DFT results

At the AM05 level, Cd2SiGeO6 [R3, #146] shows a formation energy per atom of -1.83 eV per atom.
Experiment gives CdO (Fm-3m) a mean surface energy of 0.5 J/m² (rough surface enthalpy from heat of dissolution of powder, heat of solution calorimetry). According to r2SCAN+rVV10, the (111) face of CdO [Pm-3n, #223] (5.4 Å thick) (remark: doubtful: it includes the strain energy of another functional's geometry) has a surface energy σ of 0.77 J/m2.
According to LDA, a neutral C interstitial in AuCu14Zn [Amm2] (48-atom cell, from the pure elements) (remark: doubtful: it includes the strain energy of another functional's geometry) has a defect formation energy of 2.04 eV.
At the PBEsol level, Cd2HgTe3 [Cmc21] shows a VRH shear modulus G of 13.74 GPa, a Hill Young's modulus EH of 37.12 GPa, a mixing energy relative to CdTe and HgTe in the P63mc structure of 3.660 meV atom⁻¹, a Poisson's ratio νH in the Hill approximation of 0.351, a polycrystalline longitudinal sound velocity of 3.031 km/s and a polycrystalline transverse sound velocity of 1.453 km/s.
At the r2SCAN+SOC level, the (101) face of SnBa4P [P4/mmm, #123] (4.6 Å thick) (remark: doubtful: it includes the strain energy of another functional's geometry) shows a surface energy σ of 0.37 J/m2.
At the HSE06 level, the (11-20) face of HfTeH2 [R3m, #160] (5.3 Å thick) shows an EA of 3.83 eV.
At the BEEF-vdW level, the neutral V_Sr defect (20-fold site) in ZnPd2Sr [C2/m, #12] (36-site supercell) shows a density of states N(E) averaged over approximately EF ± 0.4 eV of 0.324 states/eV per atom.
According to r2SCAN, CaBa5 [Amm2, #38] has a density of states N(E) averaged over approximately EF ± 0.2 eV of 1.458 states/eV per atom.
According to PET-OMAD-S (machine-learned potential), PdZn3Ir4La4 [P2/m, #10] has a VRH shear modulus G of 36.65 GPa, a Hill Young's modulus EH of 100.3 GPa, a highest zone-center phonon frequency of the computed cell of 228.0 cm⁻¹, a mixing energy relative to LaIrPd and LaIrZn in the Imma structure of -34.10 meV atom⁻¹, a Poisson's ratio νH in the Hill approximation of 0.368 and a polycrystalline longitudinal sound velocity of 3.824 km/s.
At the HSE06 level, a neutral Si-on-Cu antisite (next to 6 Cu and 6 Si) in Cu3Si2 [R-3m] (35-atom cell) shows a density of states N(E) averaged over approximately EF ± 0.4 eV of 0.204 states/eV per atom.
At the SevenNet-0 (machine-learned potential) level, the neutral O_i defect in Ti2SbS [R3m, #160] (52-atom supercell, referenced to the pure elements) shows a defect formation energy of -2.36 eV.
According to r2SCAN, the neutral V_Hf defect (14-fold site) in MnHf6As2 [P31m, #157] (27-atom supercell, referenced to the pure elements) (remark: doubtful: it includes the strain energy of another functional's geometry) has a defect formation energy of 2.17 eV.
At the r2SCAN+SOC level, the Sc_Nb defect (3-fold site) in GaNb3C2 [P63/mmc, #194] (substituted fraction x = 1/24) (remark: doubtful: it includes the strain energy of another functional's geometry) shows a substitutional energy of -0.45 eV.
At the OFR2 level, the Cd_Al defect in AlTa4C3 MAX phase (16.7% Cd-doped) shows a density of states N(E) averaged over approximately EF ± 0.4 eV of 0.284 states/eV per atom.
According to r2SCAN, the neutral V_Ba defect in cubic OsBaO3 (35-site supercell) has a density of states N(E) averaged over approximately EF ± 0.4 eV of 0.369 states/eV per atom, a spin polarisation near the Fermi level of -0.09 % and a highest spin magnetic moment among all atomic sites of 1.044 Bohr magnetons.
At the HSE06 level, the neutral Ge_Si defect in Al2GeSiO7 [Cc, #9] (44-atom supercell, referenced to the pure elements) shows a defect formation energy of 3.62 eV.
At the PBEsol level, MoCoNi2Si5 [Imm2] shows a softest optical mode frequency at q = 0 (negative if unstable) of 117.5 cm⁻¹.
According to HSE06, the neutral Ba_i defect in Ba4SbS2 [P21/m, #11] (28-atom supercell, referenced to the pure elements) (remark: doubtful: it includes the strain energy of another functional's geometry) has a defect formation energy of 2.15 eV.
According to r2SCAN+SOC, Sc4AsSe4 [I4/m, #87] has a formation energy per atom of -1.83 eV per atom.
At the r2SCAN level, the (10-10) surface of Y3NiGa3Sn2 [P-62m] (18.7 Å film) shows a workfunction of 3.44 eV.
According to PET-MAD-S 1.6 (machine-learned potential), the (110) face of Heusler GaNi2Zr (4.3 Å thick) has a surface energy σ of 1.68 J/m2.
According to vdW-DF-C09, the Au_Ni defect (next to 12 Al) in Al8Ni3 [C2/m, #12] (substituted fraction x = 1/9) has a density of states N(E) averaged over approximately EF ± 0.4 eV of 0.473 states/eV per atom.
According to LDA, the (100) face of V3C [Pnma, #62] (8.2 Å thick) has a density of states N(E) averaged over approximately EF ± 0.2 eV of 0.947 states/eV per atom.
At the r2SCAN+rVV10 level, Mn2Pd6Ag [C2/m] (remark: not the ground state) shows a density of states N(E) averaged over approximately EF ± 0.2 eV of 0.464 states/eV per atom, a spin polarisation near the Fermi level of -20.59 % and a highest spin magnetic moment among all atomic sites of 4.326 Bohr magnetons.